{"formula": "Cu2SiS2Te", "sg": "Imm2", "case": "at 16 GPa", "xc": "r2SCAN", "remark": "doubtful", "static k value": 10.7}
{"formula": "MoZrS3Te", "sg": "P3m1", "xc": "rVV10", "lowest Γ-point phonon frequency excluding acoustic modes (imaginary reported as negative) [cm^-1]": 23.17}
{"formula": "Ga4AsSb3", "sg": "P3m1", "xc": "PBEsol", "density of states within about 0.2 eV of the Fermi energy [states/eV per atom]": 0.037}
{"formula": "Sr2Se3", "sg": "I4_1md", "case": "at 2 GPa", "xc": "HSE06", "V/N [Å3/atom]": 27.1}
{"formula": "Rh4CaP3", "sg": "P4/mmm", "xc": "PBEsol", "remark": "without LO-TO splitting", "highest Γ-point phonon frequency [cm^-1]": 402}
{"formula": "Li2RbCsI4", "sg": "Imm2", "case": "+2% biaxial strain in the (100) plane, other dimensions held", "xc": "DSH", "calculated lowest direct bandgap [eV]": 6.357}
{"formula": "In4TlI5", "sg": "Immm", "xc": "PBEsol", "remark": "doubtful: differences from other cells or methods may come from unequal k-meshes, smearings or other settings", "average electronic part of the relative permittivity": 8.469}
{"formula": "MgCaAsH", "sg": "P4/nmm", "xc": "mBJ", "electron effective mass [m_e]": 0.44}
{"formula": "Li2SrS2", "sg": "P-3m1", "xc": "DD-r2SCANH", "calculated electronic band gap [eV]": 5.07}
{"formula": "Ir2Si", "sg": "Fm-3m", "xc": "r2SCAN+rVV10", "V/N [Å3/atom]": 14.6}
{"formula": "Zr3Mo3N4", "sg": "R32", "xc": "SG4", "density of states within about 0.2 eV of the Fermi energy [states/eV per atom]": 0.511}
{"formula": "Sc2Y2CAs2", "sg": "I4/mmm", "xc": "HSE06", "remark": "doubtful: it includes the strain energy of another functional's geometry", "E_form [eV per atom]": -1.22}